- freestanding GaN thin film with (0001) orientation and 2 cation layers derived from the wurtzite structure (P63mc), 2×2 cell, with 1 × (N³⁻ added on the positive face and N³⁻ taken off on the negative face) per 35 Å² cell, faces named by its polarization as cut: r2SCAN+rVV10 (remark: not checked against measurements; the film left that phase as it relaxed, and what it became depends on the search; the phase may yet survive in DFT) ⟨d_bond⟩ in cation layer 1 from the P+ face 1.931 Å, ⟨d_bond⟩ in cation layer 2 from the P+ face 1.920 Å